First-principles data

Task: estimate the PET-OMAD-S+D3(BJ) (machine-learned potential) result for rhombohedral ordered RhAl₀.₆₂₅Ga₀.₃₇₅ in R3, no. 146.
Answer: Debye temperature derived from elastic moduli 386.4 K